First-principles data

- PdPt3Ge2Si2 (space group Pm, monoclinic), substitutional Al on the Ge site (Al_Ge) (next to 2 Ge, 2 Pd and 4 Pt), Al doping level: 12.5%: r2SCAN meta-GGA unit cell dimension a 5.664 angstrom, unit-cell parameter b 3.616 angstrom, lattice parameter c 6.115 angstrom, ⟨d⟩ from the doped site to its 8 NNs 2.660 angstrom, atomic volume change ΔΩ/Ω_0 -0.458 %
- GaAlP2 (space group P3m1), (11-20) surface, 11.7 Å film: DFT (PBE) conduction band minimum below the vacuum level 4.1 eV
- Pb2Rh(101) surface (space group I4/mcm, tetragonal), 4.5 Å thin film: DFT (PBE) average nearest-neighbor distance ⟨d_NN⟩ 2.772 angstrom, vertical distance between the film's topmost and bottommost nuclei 3.112 angstrom, minimum interatomic distance 2.756 angstrom
- NiPdGeSi(010) surface (space group P21/m, monoclinic), 6.9 Å thin film: PET-OMat-S (machine-learned potential) γ_surf 1.2 J/m^2
- wurtzite boron nitride(11-20) surface, 10.2 Å thin film: HSE06@PBE calculated band gap 5.5 eV; vs experiment: bulk BN (phase not stated): band gap = 6.4 eV (300 K, indirect)
- AlTaCSi (space group R3m), (11-20) surface, 7.6 Å film: r2SCAN meta-GGA average nearest-neighbor distance ⟨d_NN⟩ 2.124 angstrom, vertical distance between the film's topmost and bottommost nuclei 6.498 angstrom, minimum interatomic distance 1.988 angstrom
- LiFeP (space group P4/nmm), Mo substituting for Fe, 1 in 8: revTPSS (remark: doubtful: it includes the strain energy of another functional's geometry) substitutional energy 0.9 eV
- Au4SrBaO8 (space group I-4, tetragonal): DFT-LDA (remark: doubtful: it includes the strain energy of another functional's geometry) ΔH_mix relative to BaAu2O4 (I41/a) and SrAu2O4 (I41/a) 4.910 meV atom⁻¹